{"compound": "Ni₂RhLu₃", "space_group": "#123", "system": "lattice parameters set to Sc₃RhNi₂ values", "method": "r2SCAN+rVV10", "calculated band gap [eV]": 0.0}